According to DFT (r2SCAN), oxygen vacancy with incorporated nitrogen near the interface between amorphous HfO2 and the amorphous InGa3Zn2O8 beneath it (within non-crystalline HfO2, 5.8 Å from interface no. 1) (remark: one site in one model; a metastable level in HSE06; the defect moves or rebonds away from this site; includes a wider rearrangement of the stack; the same calculation in HSE06 missed its lab check) has a transition level above valence band of amorphous InGa3Zn2O8 (+3/+2) of 1.26 eV and a transition level above valence band of amorphous InGa3Zn2O8 (+1/0) of 1.46 eV. At the DFT (r2SCAN) level, Mg_Al defect near the interface between amorphous Al2O3 and the amorphous InGa3Zn2O8 beneath it (a-InGa3Zn2O8 side, 0.0 Å from interface 1, site with 5 O nearest neighbors) (remark: one site in one model; one charge is only metastable; the glass itself may hold the carrier; involves a charge at which the stack's own anions bond to each other; the same calculation in HSE06 missed its lab check) shows a transition level above valence band of amorphous InGa3Zn2O8 (+1/-1) of -0.04 eV.